{"formula": "In2AlP2As", "sg": "Cm", "case": "-2% uniaxial strain along [010]", "xc": "LDA", "V/N [Å³/atom]": 23.9}
{"formula": "Y2GaAlN4", "sg": "Cm", "xc": "r2SCAN", "calculated direct band gap [eV]": 1.834}